Relaxed structures from a DFT study of these cases, among others:
- the reaction HF(g) → HF(surface, split or whole) on a rearranged form of hydroxylated tetragonal SrTiO3(001), SrO-ended, with OH that bridge two Sr and lattice OH, after adsorbing 0.8 HF per nm²
- the removal of one surface atom as H2O(g) on a rearranged form of hydroxylated tetragonal SrTiO3(001), SrO-ended, with OH that bridge two Sr and lattice OH, after adsorbing 0.8 HF per nm²
- the reaction HF(g) → HF(surface, split or whole) on a rearranged form of hydroxylated tetragonal SrTiO3(001), SrO-ended, with OH that bridge two Sr and lattice OH, after adsorbing 1.7 HF per nm²
- the removal of one surface atom as SrF2(g) on a rearranged form of hydroxylated tetragonal SrTiO3(001), SrO-ended, with OH that bridge two Sr and lattice OH, after adsorbing 1.7 HF per nm²
- the removal of one surface atom as H2O(g) on a rearranged form of hydroxylated tetragonal SrTiO3(001), SrO-ended, with OH that bridge two Sr and lattice OH, after adsorbing 1.7 HF per nm²
- the reaction HF(g) → HF(surface, split or whole) on a rearranged form of hydroxylated tetragonal SrTiO3(001), SrO-ended, with OH that bridge two Sr and lattice OH, after adsorbing 3.3 HF per nm²
- the removal of one surface atom as SrF2(g) on a rearranged form of hydroxylated tetragonal SrTiO3(001), SrO-ended, with OH that bridge two Sr and lattice OH, after adsorbing 3.3 HF per nm²
- the removal of one surface atom as H2O(g) on a rearranged form of hydroxylated tetragonal SrTiO3(001), SrO-ended, with OH that bridge two Sr and lattice OH, after adsorbing 3.3 HF per nm²

They can include metastable forms and reference structures, such as a clean host or a free molecule. Learned potentials proposed many of the starting structures, and made any amorphous part.

The surface at one coverage (FH17O64Sr24Ti16), relaxed in r2SCAN+rVV10 with the first 52 atoms held:
122
Lattice="11.0046 0 0 0 11.0046 0 0 0 32" pbc="T T F"
H 7.202 3.811 2.001
H 1.052 4.454 2.002
H 1.699 9.312 2
H 6.559 9.95 2.001
O 7.132 3.881 2.954
O 1.125 4.382 2.954
O 1.627 9.383 2.953
O 6.628 9.88 2.954
H 2.567 8.441 3.75
H 5.689 10.823 3.749
H 8.071 2.937 3.75
H 0.185 5.322 3.752
O 5.189 0.32 4.47
O 8.568 2.433 4.471
O 10.689 5.822 4.472
O 3.065 7.939 4.47
Sr 2.659 0.046 4.571
O 10.838 0.168 4.592
O 2.918 2.586 4.591
Sr 0.096 2.71 4.569
Sr 5.461 2.849 4.569
Sr 2.797 5.41 4.571
Sr 8.16 5.549 4.572
O 5.336 5.67 4.591
O 8.421 8.091 4.593
Sr 5.598 8.211 4.57
Sr 10.963 8.352 4.569
Sr 8.299 10.91 4.571
O 6.912 4.096 6.231
O 1.341 4.164 6.23
O 1.41 9.598 6.231
O 6.843 9.667 6.232
Ti 10.989 0.018 6.427
O 6.875 1.38 6.446
Ti 2.769 2.735 6.428
O 9.629 4.127 6.438
Ti 5.487 5.519 6.428
O 1.373 6.882 6.445
Ti 8.273 8.237 6.431
O 4.128 9.629 6.438
Ti 5.491 0.014 6.511
O 1.373 1.379 6.488
Ti 8.268 2.739 6.513
O 4.128 4.127 6.488
Ti 10.993 5.516 6.512
O 6.875 6.882 6.488
Ti 2.765 8.243 6.513
O 9.63 9.63 6.49
O 4.135 1.363 6.721
O 9.615 1.387 6.721
O 4.112 6.889 6.72
O 9.636 6.866 6.723
Sr 8.227 0.024 8.439
Sr 5.531 2.731 8.444
Sr 10.995 2.782 8.441
O 8.096 2.891 8.393
O 0.145 5.367 8.388
Sr 2.724 5.518 8.439
Sr 8.275 5.479 8.439
Sr 0.029 8.234 8.437
Sr 5.482 8.28 8.434
O 2.593 8.39 8.382
O 5.663 10.867 8.385
Sr 2.764 10.977 8.434
O 2.595 2.913 8.48
O 5.668 5.343 8.484
O 8.095 8.414 8.483
O 0.151 10.846 8.479
O 4.127 1.387 10.142
O 9.635 1.372 10.161
O 4.145 6.874 10.162
O 9.629 6.909 10.186
Ti 11.002 0.009 10.326
Ti 2.775 2.741 10.335
O 9.621 4.149 10.321
Ti 5.496 5.493 10.334
Ti 8.248 8.255 10.325
O 4.113 9.62 10.292
O 6.881 1.368 10.428
O 1.383 6.869 10.36
Ti 5.467 0.013 10.475
O 1.382 1.371 10.458
Ti 8.278 2.75 10.484
O 4.113 4.144 10.464
Ti 10.989 5.52 10.482
O 6.892 6.87 10.478
Ti 2.777 8.233 10.471
O 9.62 9.64 10.486
O 1.389 4.103 10.64
O 1.344 9.64 10.632
O 6.894 9.608 10.638
O 6.843 4.133 10.656
O 5.237 0.054 12.258
Sr 8.22 0.074 12.282
O 8.496 2.646 12.276
Sr 0.009 2.836 12.313
Sr 8.272 5.428 12.304
Sr 2.685 5.527 12.305
O 10.823 5.667 12.285
O 2.934 8.1 12.276
Sr 0.054 8.225 12.288
Sr 5.472 8.342 12.298
Sr 2.729 10.914 12.318
O 10.716 0.331 12.442
O 3.083 2.424 12.427
Sr 5.636 2.651 12.435
O 5.185 5.833 12.456
O 8.524 7.97 12.489
H 5.69 5.328 13.135
H 2.602 2.924 13.151
H 8.037 8.496 13.163
H 0.166 10.817 13.171
O 1.633 3.908 13.93
F 6.721 4.357 13.852
O 1.098 9.81 13.942
O 6.984 9.54 14.057
O 6.642 1.132 14.334
H 6.597 0.126 14.384
H 1.675 3.875 14.886
H 7.224 9.187 14.918
H 1.091 9.83 14.899
H 7.147 1.457 15.083

The surface at one coverage (F2H18O64Sr24Ti16), relaxed in r2SCAN+rVV10 with the first 52 atoms held:
124
Lattice="11.0046 0 0 0 11.0046 0 0 0 32" pbc="T T F"
H 7.202 3.811 2.001
H 1.052 4.454 2.002
H 1.699 9.312 2
H 6.559 9.95 2.001
O 7.132 3.881 2.954
O 1.125 4.382 2.954
O 1.627 9.383 2.953
O 6.628 9.88 2.954
H 2.567 8.441 3.75
H 5.689 10.823 3.749
H 8.071 2.937 3.75
H 0.185 5.322 3.752
O 5.189 0.32 4.47
O 8.568 2.433 4.471
O 10.689 5.822 4.472
O 3.065 7.939 4.47
Sr 2.659 0.046 4.571
O 10.838 0.168 4.592
O 2.918 2.586 4.591
Sr 0.096 2.71 4.569
Sr 5.461 2.849 4.569
Sr 2.797 5.41 4.571
Sr 8.16 5.549 4.572
O 5.336 5.67 4.591
O 8.421 8.091 4.593
Sr 5.598 8.211 4.57
Sr 10.963 8.352 4.569
Sr 8.299 10.91 4.571
O 6.912 4.096 6.231
O 1.341 4.164 6.23
O 1.41 9.598 6.231
O 6.843 9.667 6.232
Ti 10.989 0.018 6.427
O 6.875 1.38 6.446
Ti 2.769 2.735 6.428
O 9.629 4.127 6.438
Ti 5.487 5.519 6.428
O 1.373 6.882 6.445
Ti 8.273 8.237 6.431
O 4.128 9.629 6.438
Ti 5.491 0.014 6.511
O 1.373 1.379 6.488
Ti 8.268 2.739 6.513
O 4.128 4.127 6.488
Ti 10.993 5.516 6.512
O 6.875 6.882 6.488
Ti 2.765 8.243 6.513
O 9.63 9.63 6.49
O 4.135 1.363 6.721
O 9.615 1.387 6.721
O 4.112 6.889 6.72
O 9.636 6.866 6.723
Sr 10.978 2.736 8.426
O 8.11 2.891 8.382
O 0.186 5.362 8.423
Sr 2.762 5.539 8.44
Sr 8.231 5.479 8.449
Sr 0.015 8.265 8.438
Sr 5.487 8.28 8.438
O 2.596 8.377 8.383
O 5.659 10.885 8.393
Sr 8.217 0.016 8.454
Sr 5.528 2.723 8.458
O 2.611 2.962 8.504
O 5.616 5.314 8.472
O 8.111 8.415 8.465
O 0.166 10.854 8.459
Sr 2.754 10.965 8.459
O 9.624 1.351 10.141
O 4.104 1.396 10.189
O 4.123 6.838 10.174
O 9.638 6.833 10.197
Ti 2.722 2.751 10.348
O 9.703 4.117 10.304
Ti 5.517 5.501 10.329
Ti 10.983 5.513 10.348
O 6.875 6.904 10.349
Ti 8.231 8.291 10.342
O 4.156 9.599 10.285
Ti 10.95 10.996 10.319
O 1.345 1.409 10.403
O 6.861 1.394 10.449
O 1.36 6.897 10.393
O 9.703 9.559 10.362
Ti 5.455 0.027 10.483
Ti 8.247 2.738 10.493
Ti 2.775 8.232 10.489
O 4.158 4.128 10.613
O 6.899 4.155 10.571
O 1.396 9.675 10.633
O 6.949 9.652 10.65
O 1.421 4.168 10.702
Sr 11.001 2.719 12.228
O 5.23 0.058 12.27
O 8.536 2.742 12.254
Sr 8.198 5.448 12.313
Sr 2.847 5.531 12.339
O 2.978 8.106 12.289
Sr 0.023 8.273 12.273
Sr 5.516 8.385 12.32
O 10.616 0.246 12.4
O 10.755 5.737 12.416
O 5.608 5.923 12.409
O 8.536 7.957 12.375
Sr 2.729 10.861 12.366
O 2.845 2.338 12.465
Sr 5.418 2.648 12.461
Sr 7.981 0.206 12.627
H 0.262 5.218 13.097
H 5.277 5.333 13.121
H 8.074 8.424 13.14
H 0.107 10.792 13.144
H 2.544 2.955 13.161
O 1.271 4.171 13.811
F 4.361 4.321 13.913
O 1.081 9.834 13.937
O 7.105 9.289 13.973
F 6.846 1.666 14.153
O 7.173 4.196 14.338
H 7.25 3.201 14.384
H 6.31 4.389 14.73
H 1.399 4.204 14.761
H 7.09 9.352 14.929
H 1.033 9.846 14.894

The surface at one coverage (F4H20O64Sr24Ti16), relaxed in r2SCAN+rVV10 with the first 52 atoms held:
128
Lattice="11.0046 0 0 0 11.0046 0 0 0 32" pbc="T T F"
H 7.202 3.811 2.001
H 1.052 4.454 2.002
H 1.699 9.312 2
H 6.559 9.95 2.001
O 7.132 3.881 2.954
O 1.125 4.382 2.954
O 1.627 9.383 2.953
O 6.628 9.88 2.954
H 2.567 8.441 3.75
H 5.689 10.823 3.749
H 8.071 2.937 3.75
H 0.185 5.322 3.752
O 5.189 0.32 4.47
O 8.568 2.433 4.471
O 10.689 5.822 4.472
O 3.065 7.939 4.47
Sr 2.659 0.046 4.571
O 10.838 0.168 4.592
O 2.918 2.586 4.591
Sr 0.096 2.71 4.569
Sr 5.461 2.849 4.569
Sr 2.797 5.41 4.571
Sr 8.16 5.549 4.572
O 5.336 5.67 4.591
O 8.421 8.091 4.593
Sr 5.598 8.211 4.57
Sr 10.963 8.352 4.569
Sr 8.299 10.91 4.571
O 6.912 4.096 6.231
O 1.341 4.164 6.23
O 1.41 9.598 6.231
O 6.843 9.667 6.232
Ti 10.989 0.018 6.427
O 6.875 1.38 6.446
Ti 2.769 2.735 6.428
O 9.629 4.127 6.438
Ti 5.487 5.519 6.428
O 1.373 6.882 6.445
Ti 8.273 8.237 6.431
O 4.128 9.629 6.438
Ti 5.491 0.014 6.511
O 1.373 1.379 6.488
Ti 8.268 2.739 6.513
O 4.128 4.127 6.488
Ti 10.993 5.516 6.512
O 6.875 6.882 6.488
Ti 2.765 8.243 6.513
O 9.63 9.63 6.49
O 4.135 1.363 6.721
O 9.615 1.387 6.721
O 4.112 6.889 6.72
O 9.636 6.866 6.723
Sr 8.219 0.041 8.444
Sr 5.533 2.711 8.445
Sr 10.991 2.781 8.441
O 8.09 2.861 8.384
O 0.165 5.396 8.384
Sr 2.717 5.544 8.443
Sr 8.266 5.471 8.443
Sr 0.031 8.214 8.446
Sr 5.488 8.284 8.44
O 2.588 8.363 8.384
O 5.666 10.899 8.384
Sr 2.765 10.974 8.442
O 2.634 2.957 8.492
O 5.619 5.302 8.492
O 8.136 8.46 8.493
O 0.117 10.805 8.493
O 9.621 1.329 10.193
O 4.123 1.413 10.189
O 9.637 4.121 10.206
O 4.119 6.832 10.192
O 9.625 6.915 10.188
O 4.134 9.624 10.206
Ti 2.75 2.764 10.333
Ti 5.502 5.495 10.333
Ti 8.253 8.266 10.334
Ti 0 10.997 10.333
O 1.369 1.384 10.381
O 6.871 6.886 10.38
Ti 5.467 -0.001 10.48
O 6.872 1.383 10.463
Ti 8.287 2.758 10.481
Ti 10.969 5.502 10.481
O 1.37 6.885 10.463
Ti 2.785 8.26 10.481
O 1.405 4.146 10.627
O 4.133 4.122 10.648
O 6.862 4.123 10.622
O 1.36 9.625 10.623
O 6.907 9.648 10.627
O 9.636 9.624 10.648
O 5.177 0.024 12.264
O 8.577 2.733 12.264
Sr 0.087 2.877 12.336
Sr 8.167 5.38 12.342
O 10.68 5.527 12.264
O 3.075 8.235 12.264
Sr 5.59 8.38 12.337
Sr 2.665 10.883 12.342
Sr 8.266 0.169 12.35
Sr 5.492 2.586 12.357
Sr 2.764 5.671 12.35
Sr 10.995 8.089 12.359
O 0.027 0.388 12.478
O 2.727 2.364 12.475
O 5.529 5.891 12.477
O 8.229 7.866 12.475
H 3.044 2.991 13.146
H 5.21 5.266 13.149
H 8.547 8.493 13.145
H 10.712 10.768 13.15
F 4.123 4.128 13.896
F 9.624 9.63 13.895
F 6.882 1.375 14.087
F 1.38 6.877 14.088
O 7.023 3.966 14.286
O 1.236 4.285 14.282
O 1.523 9.467 14.286
O 6.739 9.788 14.282
H 7.212 2.997 14.371
H 1.049 5.254 14.369
H 1.712 8.498 14.37
H 6.552 10.757 14.37
H 2.05 4.13 14.778
H 6.221 4.122 14.801
H 0.723 9.623 14.805
H 7.555 9.633 14.776

The surface at one coverage (F6H22O64Sr24Ti16), relaxed in r2SCAN+rVV10 with the first 52 atoms held:
132
Lattice="11.0046 0 0 0 11.0046 0 0 0 32" pbc="T T F"
H 7.202 3.811 2.001
H 1.052 4.454 2.002
H 1.699 9.312 2
H 6.559 9.95 2.001
O 7.132 3.881 2.954
O 1.125 4.382 2.954
O 1.627 9.383 2.953
O 6.628 9.88 2.954
H 2.567 8.441 3.75
H 5.689 10.823 3.749
H 8.071 2.937 3.75
H 0.185 5.322 3.752
O 5.189 0.32 4.47
O 8.568 2.433 4.471
O 10.689 5.822 4.472
O 3.065 7.939 4.47
Sr 2.659 0.046 4.571
O 10.838 0.168 4.592
O 2.918 2.586 4.591
Sr 0.096 2.71 4.569
Sr 5.461 2.849 4.569
Sr 2.797 5.41 4.571
Sr 8.16 5.549 4.572
O 5.336 5.67 4.591
O 8.421 8.091 4.593
Sr 5.598 8.211 4.57
Sr 10.963 8.352 4.569
Sr 8.299 10.91 4.571
O 6.912 4.096 6.231
O 1.341 4.164 6.23
O 1.41 9.598 6.231
O 6.843 9.667 6.232
Ti 10.989 0.018 6.427
O 6.875 1.38 6.446
Ti 2.769 2.735 6.428
O 9.629 4.127 6.438
Ti 5.487 5.519 6.428
O 1.373 6.882 6.445
Ti 8.273 8.237 6.431
O 4.128 9.629 6.438
Ti 5.491 0.014 6.511
O 1.373 1.379 6.488
Ti 8.268 2.739 6.513
O 4.128 4.127 6.488
Ti 10.993 5.516 6.512
O 6.875 6.882 6.488
Ti 2.765 8.243 6.513
O 9.63 9.63 6.49
O 4.135 1.363 6.721
O 9.615 1.387 6.721
O 4.112 6.889 6.72
O 9.636 6.866 6.723
Sr 5.519 2.726 8.435
O 8.159 2.936 8.374
O 0.111 5.335 8.437
Sr 0.025 8.24 8.443
O 2.638 8.41 8.389
O 5.598 10.845 8.379
Sr 10.969 2.738 8.461
O 2.543 2.897 8.509
O 5.706 5.416 8.46
Sr 2.74 5.518 8.473
Sr 8.289 5.472 8.455
Sr 5.47 8.283 8.462
O 8.067 8.348 8.495
O 0.221 10.903 8.46
Sr 2.814 10.972 8.454
Sr 8.191 11.002 8.456
O 9.603 1.317 10.155
O 4.04 1.355 10.224
O 6.804 1.453 10.183
O 4.132 6.853 10.236
O 4.197 4.112 10.348
Ti 5.53 5.476 10.28
O 9.567 6.815 10.265
O 1.31 6.942 10.272
O 9.729 9.551 10.301
Ti 0.005 10.988 10.279
Ti 2.734 2.723 10.37
Ti 0.037 5.484 10.408
Ti 8.259 8.253 10.351
Ti 5.542 0.025 10.514
Ti 8.283 2.689 10.472
O 9.707 4.077 10.488
Ti 2.77 8.268 10.485
O 4.197 9.6 10.451
O 1.291 1.47 10.607
O 6.944 4.223 10.584
O 6.846 6.952 10.628
O 6.961 9.703 10.612
O 1.447 9.755 10.611
O 1.435 4.23 10.688
O 8.204 2.447 12.234
O 5.504 0.312 12.295
Sr 5.635 2.833 12.293
O 2.75 8.046 12.257
Sr 0.119 8.373 12.297
F 10.598 10.974 12.321
O 3.166 2.677 12.44
Sr 2.806 5.544 12.367
F 5.259 5.502 12.359
Sr 8.354 5.457 12.366
O 10.88 5.873 12.413
Sr 5.388 8.16 12.402
Sr 2.913 0.036 12.469
O 8.636 8.383 12.463
Sr 10.881 2.561 12.609
Sr 8.11 10.95 12.566
H 2.544 2.959 13.143
H 0.292 5.263 13.089
H 8.084 7.963 13.15
O 1.353 4.216 13.801
F 7.012 6.936 13.95
F 1.334 1.141 13.994
F 9.322 3.974 14.187
F 4.036 9.565 14.226
O 6.733 4.174 14.259
O 1.144 9.644 14.285
H 1.067 10.641 14.333
H 6.582 5.124 14.412
O 6.655 9.657 14.353
H 7.682 4.008 14.48
O 3.894 6.953 14.479
H 3.765 7.931 14.532
H 5.697 9.839 14.509
O 9.259 1.387 14.56
H 9.134 2.37 14.581
H 2.024 9.434 14.631
H 1.175 4.173 14.743
H 6.852 8.804 14.768
H 9.902 1.178 15.245
H 4.488 6.72 15.198

The surface at one coverage (F8H24O64Sr24Ti16), relaxed in r2SCAN+rVV10 with the first 52 atoms held:
136
Lattice="11.0046 0 0 0 11.0046 0 0 0 32" pbc="T T F"
H 7.202 3.811 2.001
H 1.052 4.454 2.002
H 1.699 9.312 2
H 6.559 9.95 2.001
O 7.132 3.881 2.954
O 1.125 4.382 2.954
O 1.627 9.383 2.953
O 6.628 9.88 2.954
H 2.567 8.441 3.75
H 5.689 10.823 3.749
H 8.071 2.937 3.75
H 0.185 5.322 3.752
O 5.189 0.32 4.47
O 8.568 2.433 4.471
O 10.689 5.822 4.472
O 3.065 7.939 4.47
Sr 2.659 0.046 4.571
O 10.838 0.168 4.592
O 2.918 2.586 4.591
Sr 0.096 2.71 4.569
Sr 5.461 2.849 4.569
Sr 2.797 5.41 4.571
Sr 8.16 5.549 4.572
O 5.336 5.67 4.591
O 8.421 8.091 4.593
Sr 5.598 8.211 4.57
Sr 10.963 8.352 4.569
Sr 8.299 10.91 4.571
O 6.912 4.096 6.231
O 1.341 4.164 6.23
O 1.41 9.598 6.231
O 6.843 9.667 6.232
Ti 10.989 0.018 6.427
O 6.875 1.38 6.446
Ti 2.769 2.735 6.428
O 9.629 4.127 6.438
Ti 5.487 5.519 6.428
O 1.373 6.882 6.445
Ti 8.273 8.237 6.431
O 4.128 9.629 6.438
Ti 5.491 0.014 6.511
O 1.373 1.379 6.488
Ti 8.268 2.739 6.513
O 4.128 4.127 6.488
Ti 10.993 5.516 6.512
O 6.875 6.882 6.488
Ti 2.765 8.243 6.513
O 9.63 9.63 6.49
O 4.135 1.363 6.721
O 9.615 1.387 6.721
O 4.112 6.889 6.72
O 9.636 6.866 6.723
Sr 8.251 0.017 8.439
O 8.173 2.914 8.384
O 0.108 5.301 8.431
O 5.603 5.357 8.441
Sr 2.749 5.519 8.439
O 2.672 8.416 8.384
O 5.61 10.804 8.432
O 0.101 10.859 8.441
Sr 2.762 -0.001 8.471
Sr 5.531 2.759 8.454
Sr 10.974 2.768 8.468
O 2.595 2.919 8.484
Sr 8.264 5.5 8.472
Sr 0.029 8.263 8.454
Sr 5.471 8.27 8.468
O 8.097 8.422 8.485
O 6.963 1.256 10.23
O 4.221 1.424 10.176
O 1.461 6.758 10.228
O 9.723 6.927 10.174
Ti 10.985 0.016 10.266
O 9.721 1.435 10.278
Ti 5.483 5.518 10.266
O 4.219 6.938 10.278
Ti 5.459 0.067 10.394
O 1.453 1.264 10.378
Ti 2.675 2.797 10.37
Ti 10.961 5.57 10.395
O 6.955 6.766 10.379
Ti 8.177 8.3 10.371
Ti 8.203 2.751 10.493
O 6.774 4.047 10.508
O 4.044 4.211 10.479
O 9.58 4.223 10.535
Ti 2.701 8.253 10.493
O 1.272 9.549 10.509
O 4.078 9.725 10.535
O 9.546 9.714 10.48
O 1.305 4.001 10.711
O 6.807 9.503 10.712
F 0.006 0.046 12.32
O 8.176 2.559 12.254
F 5.508 5.547 12.32
O 2.673 8.06 12.254
Sr 8.199 0.069 12.431
O 5.636 0.432 12.394
O 3.042 2.398 12.355
Sr 8.075 5.469 12.433
Sr 2.697 5.57 12.432
O 0.134 5.935 12.393
O 8.545 7.899 12.355
Sr 2.574 10.972 12.43
Sr 5.495 2.915 12.464
Sr 10.998 8.419 12.466
Sr 10.753 2.726 12.573
Sr 5.25 8.227 12.573
H 2.515 2.889 13.019
H 8.019 8.391 13.019
H 10.745 5.399 13.117
H 5.243 10.901 13.118
F 1.585 3.861 13.898
F 9.662 4.417 13.871
F 7.087 9.363 13.898
F 4.158 9.918 13.872
F 9.679 1.18 14.269
F 4.177 6.68 14.269
H 8.023 3.543 14.397
O 7.071 3.75 14.369
O 4.206 4.136 14.418
H 2.523 9.054 14.396
O 1.569 9.258 14.369
O 9.707 9.641 14.417
O 1.259 1.197 14.51
O 6.763 6.701 14.507
H 0.277 1.11 14.614
H 4.285 5.117 14.551
H 5.782 6.611 14.613
H 9.786 10.621 14.552
H 3.293 3.925 14.67
H 8.794 9.428 14.67
H 1.47 2.086 14.83
H 6.972 7.592 14.823
H 6.883 4.303 15.133
H 1.384 9.822 15.126
